Computed values

Crystal	Case	Method	Remark	Mean H-Ge ICOHP (added H bonded to 1 Ge) [eV]	Mean H-Ge bond order ICOBI (added H bonded to 1 Ge)
initially bare Ge(100), with buckled dimers (p(2×2)), after adsorbing 3.1 HBr per nm²	1.28 nm² cell	r2SCAN+rVV10	from a provisional projection	-6.13	0.93